Formula  Space group  Case  Functional  Bulk value of the shortest B bond length [Å]  Löwdin atomic charge on B (bulk) [e]
iridium  #225  B on an interstitial site at the 90° (edge) 1/2⟨110⟩ dislocation, Burgers vector 1/2⟨110⟩, line along ⟨112⟩, glide plane (111), one defect per 9.4 Å of line  DFT-PBEsol  2.05  -0.85